We ran DFT (PBEsol) on a perovskite SrZrO3 supercell of 8 formula units with 2 Sr replaced by Gd and another 1 Sr removed (lowest arrangement found, stress-free, space group Pm, pseudocubic axes a ≤ b ≤ c) (remark: not checked against measurements) and found that its lattice parameter a is 4.033 Å, its cell length b is 4.059 Å, its lattice parameter c is 4.070 Å, its cell volume divided by the number of formula units is 66.63 Å^3, its average bond angle at the anions bridging octahedra is 151.6 degrees and its largest absolute difference between a cell angle and 90° is 1.1 degrees. We ran hybrid DFT (HSE06) on the point defect W_Hf in ferroelectric orthorhombic HfO2 (charge -2, spin 1, about C1 symmetry, nucleus: W with 6 O at 2.09 to 2.32 Å and 1 Hf at 2.88 Å, part of the defect and with the most spin) (remark: transition-metal guests' couplings missed their lab check; this charge is never the stable one; the electron may be partly the host's own; the orbital term is left out, and may be large; the isotropic part lacks core polarization; in a test radical the isotropic part was over 25% off the all-electron value) and found that its anisotropic ¹⁸³W hyperfine coupling constant b (A∥ = a + 2b) is 7.14 MHz. We ran r²SCAN+rVV10 on the band of the Si-O stretch of O bonded to Si and Zr (one mode per cell) at the reacting site after the step O-SiMe3* + ZrCp(NMe2)3 → O-Zr(C5H5)(NMe2)2* + SiMe3(NMe2) (earlier: SiMe3(NMe2) binds at O-H and loses NMe2 as HNMe2) on (101) surface of α-cristobalite SiO2 with 4.9 Q³ silanols/nm² (1.6 nm² cell) (remark: such values missed their lab check in r2SCAN+rVV10; the product may have lower forms) and found that its harmonic frequency ω is 1042 cm⁻¹ and its harmonic frequency with H replaced by D is 1040 cm⁻¹. We ran HSE06 ΔSCF on HSE06+D3(BJ) geometries on a W atom (bonded to 5 Se at 2.50 to 2.52 Å; 2.6 Å from the defect's centre; 3.1 Å into the monolayer WSe2 from the other interface) at a Se vacancy (charge -1; spin moment 1 μB; 1.6 Å into the monolayer WSe2 from the interface) in a stack of HfO2 (amorphous) on WSe2 (monolayer) (remark: atoms' shifts narrowly missed their lab check; one small model of the interface; the mean of any spin-split line) and found that its W 4f core-level shift vs. the average line in pristine monolayer WSe2 is -0.76 eV. We ran DFT (PBEsol) on the band of the antisymmetric C-H stretch of CH3 bonded to C (one mode per cell) at the reacting site after the step Pt(MeCp)Me3 → Pt(MeCp)Me2* + Me* on clean Ir(111) surface (1.0 nm² cell) (remark: such values missed their lab check in r2SCAN+rVV10; other bonds also changed, which the equation doesn't show; the product may have lower forms) and found that its harmonic frequency ω is 3054 cm⁻¹. We ran CCSD(T)//ωB97X-D3(BJ) on the gas-phase formation of TaH3I2 and HI from TaH2I3 and H2 by protonolysis (remark: the same calculation in ωB97M-V missed its lab check on activation energies; the saddle lies below the separated products; its basis overbinds saddles with such heavy atoms, so the barrier is probably too low) and found that its ΔH‡ (298 K, singlet path, vs. separated reactants) is 132.5 kJ mol⁻¹. We ran r²SCAN molecular dynamics on the recoil ejection of H from the surface of H/Si(110) (initially one H atop each surface Si) with 1.6 × 10¹⁴ cm⁻² of added HF (kick along the outward normal to the H atom, which has 1 H-Si bond to the surface and lies 0.71 Å below the highest atom, 1.25 nm² cell at 0 K, one trajectory after a recoil of 4.434 eV) and found that its height gained by the hydrogen atom after 1.88 fs is 0.54 Å, its height gained by the hydrogen atom after 3.95 fs is 1.07 Å, its height gained by the hydrogen atom after 6.54 fs is 1.58 Å, its height gained by the hydrogen atom after 10.15 fs is 2.06 Å, its height gained by the hydrogen atom after 14.98 fs is 2.52 Å and its height gained by the hydrogen atom after 22.2 fs is 3.03 Å. We ran HSE06 on r²SCAN geometries on a Ga atom (bonded to 4 O; 3.35 Å from the defect) at an O vacancy holding one H (charge -1; as H on metal; the missing O was bonded to 1 Ga and 3 Zn; nearest metals Ga at 1.8 Å, Zn at 2.1 Å, Zn at 2.2 Å, Zn at 2.8 Å and Zn at 3.2 Å) in amorphous Ga-Zn oxide (Ga:Zn = 1:2) (remark: such values missed their lab check; a learned potential made the glass; metals trap two of the electrons, and in HSE06 such forms are almost never as stable as charge +1) and found that its ⁷¹Ga quadrupolar coupling constant C_Q is 21.7 MHz.